Computed values

Formula	Symmetry	Case	Method	Remark	Result
2H-AlN	-	Ga_Al-Ca_Al pair, charge 0, spin 1/2, about C1 symmetry, nucleus: Al with 4 N at 1.86 to 1.93 Å, 1.93 Å from the atom with the most spin	DD-PBE0 on HSE06 geometries	the isotropic part lacks core polarization	isotropic ²⁷Al HFCC -22.0 MHz; ²⁷Al dipolar hyperfine coupling b (A∥ = a_iso + 2b) 0.92 MHz
metathesis reaction Pt(CH2CHCH2)2 + GeH4 → PtH(CH2CHCH2) + GeH3CH2CHCH2 in the gas phase	-	-	ωB97X-D3(BJ)	-	length of the newly formed Pt–H bond in the first product 1.61 Å; Mayer's bond order for the new platinum-hydrogen bond in the first-listed product 0.93; net atomic charge of Pt in the first product by Hirshfeld partitioning 0.15 e; d(Ge–C) of the new bond in the second product 1.96 Å; Mayer bond order of the new Ge-C bond in the second product 0.98; Ge Hirshfeld charge (product 2) 0.28 e
4H-SiC	-	N_C-Mg_Si pair, 4H polytype, charge 0, spin 1/2, on the hexagonal site of C and the quasi-cubic site of Si, about C1 symmetry, nucleus: Si with 4 C at 1.85 to 1.89 Å, 1.85 Å from the atom with the most spin	r2SCAN on HSE06 geometries	the isotropic part lacks core polarization	Si-29 contact hyperfine constant 26.3 MHz; anisotropic ²⁹Si hyperfine constant b (A∥ = a + 2b) 0.57 MHz
pristine Pd(111)	-	ordered monolayer of the amine C6H7N (R-NH2 → RNH2*, R = phenyl)	r2SCAN+rVV10 on rev-vdW-DF2 geometries	this kind of calculation missed its lab check; r2SCAN+rVV10's magnetism here may be an artefact; at one density or more, not every molecule is bonded to the surface; at one density or more, without spin, though the layer may be magnetic	most stable coverage by energy per molecule (among 3.81, 4.36 and 5.09) 3.81 molecules/nm²
alpha-quartz SiO2	-	Cd_Si center, charge -1, spin 1/2, about C1 symmetry, nucleus: Si with 4 O at 1.60 to 1.62 Å, 3.51 Å from the atom with the most spin	DFT-HSE06	the isotropic part lacks core polarization	smallest-magnitude principal value of the ²⁹Si hyperfine tensor 1.24 MHz; ²⁹Si principal hyperfine coupling constant (intermediate in magnitude) 2.36 MHz; ²⁹Si HF tensor principal value Aii (largest in magnitude) 2.53 MHz
isolated Sn adatom at the A-type step (square microfacet) of Ru(0001)	-	-	transition-state theory on RPBE with PBEsol's prefactor	the same calculation in r2SCAN+rVV10 missed its lab check on barriers; only a scale, as the barrier is under 3 kT	terrace diffusion hop rate per path at 250 °C 1.1e+11 s⁻¹; terrace diffusion hop rate per path at 400 °C 1.9e+11 s⁻¹
non-crystalline In–Ga–Zn oxide with [In]:[Ga]:[Zn] = 1:3:6	-	Ga atom (bonded to 4 O; 2.90 Å from the defect) at an O vacancy holding two H (charge +2; as one H on metal and a hydroxyl; the missing O was bonded to 1 Ga and 3 Zn; nearest metals Ga at 1.6 Å, Zn at 2.1 Å, Zn at 2.1 Å, Zn at 2.6 Å and In at 3.4 Å)	DFT-r2SCAN	such values missed their lab check; a learned potential made the glass	⁷¹Ga quadrupolar coupling constant C_Q -11.9 MHz; quadrupolar asymmetry parameter ηQ 0.58
2H-MoSe2	P63/mmc	Ce_Mo center	DD-RSH-CAM	less sure for a partly filled d or f shell; not checked against measurements	acceptor ionization energy (0/-) 0.17 eV; transition level ε(0/-) measured down from the CBM 1.22 eV; transition level ε(-/2-) measured from the VBM 0.66 eV; transition level ε(-/2-) measured down from the CBM 0.72 eV